Calculated properties

| Crystal | Space group | Theory | Remark | Result |
|---|---|---|---|---|
| NaSr2 | C2/m | r²SCAN | - | calculated band gap 0.00 eV |
| Pr₃Sn(211) | #221 | r²SCAN | - | surface energy 0.94 J/m2 |
| Y₃MgZn₄(110) | #123 | r²SCAN | on (110), O next to Y, H to Y and Zn | barrier to splitting adsorbed H2O in r2SCAN 0.18 eV; transition-state energy for splitting H2O in r2SCAN -0.773 eV; energy of H2O's fragments side by side in r2SCAN -2.43 eV |
| Zr15N16 | P-1 | r²SCAN+rVV10 | - | elongation of the equilibrium shape 1; flatness of the equilibrium shape 1.02; share of the equilibrium shape on its main form of face 32.9 %; mean surface energy of the equilibrium shape 1.83 J/m²; formation energy of a 5 nm particle -1.783 eV per atom; sphericity of the equilibrium shape 0.82 |
| Ca2AlCrO5 | Ima2 | r²SCAN | - | calculated band gap 2.17 eV |
| ZnGeAsP | #9 | r²SCAN+rVV10 | - | bulk modulus 80 GPa |
| MgInGaS₄ | #91 | HSE | - | calculated least direct gap 2.17 eV |
| Ti2AsTe2 | R-3m | r²SCAN+D4 | - | net moment 0.00 μB/atom |
| ZrNiAl-type LaPtSn(10-10) | - | r²SCAN | - | work function 2.73 eV |
| Ta₅GeSi₂(111) | #140 | r²SCAN | - | surface energy 2.71 J/m2 |
| MoCr11Si24 | F222 | r²SCANh | - | net moment 0.00 μB/atom |
| CdAlAsTe(11-20) | #160 | r²SCAN | - | surface energy 0.35 J/m2 |